Computed values

At the CCSD(T)//ωB97X-D3(BJ) level, the gas-phase dissociative ionization e⁻ + AlMe2(OCH2CF3) → AlMe(OCH2CF3) + CH3⁺ + 2 e⁻ (remark: not checked against measurements) shows a thermochemical threshold at 0 K of 13.37 eV. At the level of a mean-field microkinetic model on optB88-vdW//rev-vdW-DF2 (worse than guessing on published processes), thermal ALD of MoSi2 on Si-terminated hexagonal MoSi2(10-11) from MoF5, then Si3H8 (doses: 10 Pa for 2 s then 100 Pa for 10 s, with 5 s purges) (remark: this model missed its lab check; some by-products' volatility is assumed; saturation is unsure, as dense layers rebuild the surface; self-limited growth; the amount may depend on the film's assumed reach) shows a net Mo GPC at 200 °C of 11 atoms/nm², a net Si GPC at 200 °C of 23 atoms/nm², a net Mo GPC at 300 °C of 14 atoms/nm², a net Si GPC at 300 °C of 28 atoms/nm², a net Mo GPC at 400 °C of 18 atoms/nm² and a net Si GPC at 400 °C of 36 atoms/nm². At the binary-encounter-Bethe (BEB) theory on G0W0 levels//ωB97X-D3(BJ) level, gaseous YCl2(OEt) (name: dichloro(ethoxo)yttrium) (remark: not checked against measurements) shows an electron-impact ionization rate constant (Maxwellian EEDF, T_e = 2 eV) of 4.1e-16 m³/s, an electron-impact ionization rate constant (Maxwellian EEDF, T_e = 3 eV) of 3.7e-15 m³/s, an electron-impact ionization rate constant (Maxwellian EEDF, T_e = 5 eV) of 2.6e-14 m³/s and an electron-impact ionization rate constant (Maxwellian EEDF, T_e = 10 eV) of 1.3e-13 m³/s. At the DD-r2SCAN level, O-site C (C_{O}) in hexagonal lanthanum oxide (P-3m1, #164) (total magnetic moment 1 μB for q = +1 and 2 μB for q = 0, metastable configuration at q = +1) (remark: one charge is never the lowest (negative U); a lower electronic state was found; the host also self-traps holes; such barriers missed their lab check, and real ones can be far lower) shows a classical hole-capture energy barrier from the crossing of the configuration-coordinate curves, initial charge 0 of 0.84 eV and an E_b (Marcus), hole capture, q = 0 of 0.72 eV. According to LAK on r2SCAN geometries, an O atom (bonded to 2 In and 2 Zn; 2.80 Å from the defect) at an O vacancy (charge 0; the missing O was bonded to 2 In, 1 Ga and 1 Zn; nearest metals In at 2.3 Å, In at 2.4 Å, Zn at 2.5 Å, Ga at 3.0 Å and Zn at 3.2 Å) in amorphous In-Ga-Zn oxide (In:Ga:Zn = 2:1:3) (remark: such values missed their lab check; a learned potential made the glass) has a ¹⁷O quadrupolar coupling constant C_Q of 2.47 MHz. According to HSE, a near-interface Si vacancy, HfO2/SiO2 on (110) Si (interface 1, upper Si (110) face/SiO2, 6.5 Å on the Si side, 4 Si coordination at the site, E_F = E_V of Si, vs. Si) (remark: one site in one model; not checked against measurements) has an E_f (q = -2) of 5.28 eV. At the HSE06 on r2SCAN geometries level, a Ga atom (with a share of the trapped electrons; neighbours O at 1.85, 1.98 and 1.98 Å; nearest metal Ga at 2.53 Å; 1.54 Å from the defect) at an O vacancy with one H 2.0 Å away (charge -1; as H on metal; the missing O was bonded to 3 Ga; the metals nearest to the vacant site are Ga at 1.2 Å, Ga at 1.5 Å, Ga at 2.9 Å, Ga at 3.3 Å and Ga at 3.5 Å) in amorphous Ga-Zn mixed oxide with a molar Ga-to-Zn ratio of 5:1 (remark: such values missed their lab check; a learned potential made the glass; metals trap two of the electrons; includes a lasting rearrangement of the glass) shows a quadrupole interaction constant C_Q of the ⁷¹Ga nucleus of 28.1 MHz and a quadrupole asymmetry parameter η of 0.67. At the r2SCAN+rVV10 level, a surface Ge atom (bonded to 3 Ge, and to P of the adsorbate; 0.7 Å below the adsorbate-free surface's top heavy atom) beside intact adsorbed PH3 on bare Ge(100), with buckled dimers (p(2×2)) (coverage 0.78 per nm²) shows a shortest Ge-Ge bond distance of 2.47 Å, a longest Ge-Ge bond distance of 2.59 Å and a Ge(surface)-P(adsorbate) bond distance of 2.39 Å.